Zr2MoCu (space group Fm-3m) by PBEsol → bulk modulus 149 GPa
triclinic Bi₄Al₃GaO₁₂ (space group P1̄) by PBEsol (remark: without LO-TO splitting) → highest zone-center phonon frequency 683 cm⁻¹